DFT results

RPBE at r²SCAN's lattice run on diamond cubic Si in Fd-3m, C on Si's site next to interstitial H, charge +1, C3v symmetry, local vibrational mode: the 3rd highest of 4, 2-fold degenerate finished: harmonic vibrational frequency (64-site supercell) = 609 1/cm
rev-vdW-DF2 run on amorphous SiO2 with 4.1 OH/nm², band of the bend of OH bonded to Si (mixed with the Si-O stretch of OH bonded to Si; motion of the slab's own bonds; the 4th highest in wavenumber of 4 such; one mode per cell) at the reacting site before the step O-H* + SiMe2(NMe2)2 → O-SiMe(NMe2)2* + CH4, 1.5 nm² cell (remark: such values missed their lab check in r2SCAN+rVV10; one small patch, and a learned potential made the glass; less sure, as it couples to atoms that were held) finished: ν̃_harm = 818 1/cm